crystal	space group	system	method	result
FeNi3	I4/mmm	-	r²SCAN with spin-orbit coupling in second variation	orbital magnetic moment of the most magnetic atom (r2SCAN) 0.047 μ_B
CuMoN₄Zr₂	P1	-	r2SCAN meta-GGA	formation enthalpy -1.09 eV per atom
MnO₆Ru₂	P4₂/mnm	-	r2SCAN meta-GGA	largest local moment 2.54 μ_B; magnetic polarization J 0.00 T
InNTa	P3̄	-	r2SCAN meta-GGA	mass density 10.59 g cm⁻³; energy relative to competing phases 138 meV atom⁻¹; E_coh per atom 5.82 eV per atom; DOS at the Fermi level 0.33 per eV per atom
AlB₄C₄Li	P6₃mc	-	the RPA on the rivals' mixture (on r²SCAN's orbitals)	RPA energy relative to competing phases 44 meV atom⁻¹
HfMo₂O₆	Pbcn	-	r2SCAN meta-GGA	mass density 7.55 g cm⁻³; energy relative to competing phases 41 meV atom⁻¹; E_coh per atom 6.48 eV per atom; DOS at the Fermi level 0.15 per eV per atom
Al₂Cd₄Li₅S₁₂V	C2	-	r2SCAN meta-GGA	volume 21.8 Å³/atom
C₃Hf₂Mo	P3̄m1	-	r2SCAN meta-GGA	calculated band gap 0.00 eV
BaRuO4	P21/c	-	HSE06 hybrid DFT	calculated min. direct gap 2.50 eV
BBrNi₃O₈	R3̄m	start: HSE06	spin-polarised G₀W₀@HSE06	onset of empty d states above E_C in HSE06-based G0W0 1.70 eV
MgV2S4	Fd-3m	-	r²SCAN+rVV10	mass density 3.17 g cm⁻³; energy relative to competing phases 78 meV atom⁻¹; E_coh per atom 4.73 eV per atom; DOS at the Fermi level 0.31 per eV per atom
(011̄8) AsGaPoZn surface	R3m	-	r2SCAN meta-GGA	E_surf 0.36 J/m²
CsSr4YAs4	Pmn21	-	r2SCAN meta-GGA	formation enthalpy -1.21 eV per atom
C₂ClCs₃N₂	P3̄m1	-	r2SCAN meta-GGA	bulk modulus 17 GPa
Be₄CN₄	P4̄3m	-	r2SCAN meta-GGA	formation enthalpy -0.33 eV per atom
Cu2CdGeSe2S2	C2	-	HSE06, with r²SCAN's spin-orbit correction	calculated bandgap of the PV cell absorber 1.19 eV